DFT results

r2SCAN+rVV10 run on CaTiO3 perovskite, 2 Ca replaced by K and 2 Ti replaced by Ta, 8 formula units, one quasi-random cell, stress-free, space group Cc (remark: not checked against measurements) finished: mean bond length of K = 2.768 Å, shortest bond of K = 2.554 Å, effective coordination number of K = 10.6, largest displacement of K from its ideal site = 0.06 Å, mean bond length of Ca = 2.491 Å, shortest bond of Ca = 2.330 Å